Task: estimate the LAK on r²SCAN geometries result for an O atom (bonded to 4 In at 2.09 to 2.31 Å) (the higher in coupling of 2 such) in amorphous In2O3 (defect-free, quenched sample 3) (remark: such values missed their lab check; a learned potential made the glass).
Answer: C_Q (e²qQ/h) of ¹⁷O 2.85 MHz

Task: estimate the r²SCAN+rVV10 result for an unsupported (0001) slab of corundum-type α-Al₂O₃ (space group R3̄c) containing 8 cation layers (indexed on a 4.8 × 4.8 × 13.0 Å cell, with 1 HF taken up on each face per 20 Å² cell) (remark: not checked against measurements; sensitive to the arrangement of H; the k-mesh can miss a band edge).
Answer: IP (average of both sides) 9.52 eV, electron affinity E_vac − E_C (avg. of both sides) 3.18 eV and calculated band gap (counting any surface states) 6.33 eV

Task: estimate the r²SCAN+rVV10 result for Sb adatom on a free-standing graphene monolayer with one missing C atom (where it lands) (remark: this method missed its lab check).
Answer: magnitude of z relative to the sheet midplane 1.60 Å

Q: What does PBE0-D3(BJ)//ωB97X-D3(BJ) give for the gas-phase dissociative ionization e⁻ + Co(CO)(NO)(CNMe) → Co(CO)(NO)⁺ + CNMe + 2 e⁻ (CNMe: methyl isocyanide) (remark: not checked against measurements)?
A: The thermochemical threshold at 0 K is 9.09 eV.

Q: What does r²SCAN+rVV10 give for a short-circuited thin-film capacitor of (001)-oriented P4mm PbTiO₃ contacted by the SrO planes of two SrRuO₃(001) electrodes (17 cation planes thick, ending in TiO2, cubic perovskite SrRuO3 strained to fit the film, abrupt single-domain model, with Zr in place of all the outermost cations at its top interface, polarized toward the top interface) (remark: not checked against measurements; sensitive to spin; a band edge is near the Fermi level in r2SCAN+rVV10, so carriers may spill into the film)?
A: The electric field across the film thickness (negative when opposing the polarisation) is -4.6 MV/cm.

Q: What does RPBE//r²SCAN+rVV10 give for the reaction benzaldehyde → C7H5O* + H* (by C-H scission, on the surface's metal atoms) on bare TiN(100) (1.16 nm² cell) (remark: r2SCAN+rVV10 missed its lab check on barriers)?
A: The activation energy E_a referenced to the adsorbed state is 1.62 eV and the transition-state level, with the zero of energy at the separated reactants is 1.51 eV.

Q: What does PBEsol ΔSCF on r²SCAN+rVV10 geometries give for a C atom (in CHO2; bonded to 2 O, and to Rh of the surface) of reacted HCOOH (split into CHO2 (on Rh) and H (on Rh)) on bare Rh(111) slab (coverage 1.01 per nm²) (remark: other products may be lower)?
A: The C 1s core-level binding energy relative to E_F (calibrated against one experimental peak) is 286.87 eV.

Task: estimate the B2GP-PLYP-D3(BJ)//ωB97X-D3(BJ) result for the gas-phase dissociative ionization e⁻ + SiH2(nBu) → SiH(nBu) + H⁺ + 2 e⁻ (remark: not checked against measurements).
Answer: thermochemical threshold at 0 K 16.46 eV